DFT results

Compound; Symmetry; Case; Theory; Displacement of Si from the lattice site [Å]
wurtzite GaN; P63mc; Si on N's site, neutral, 1 unpaired electron; r2SCAN meta-GGA; 0.05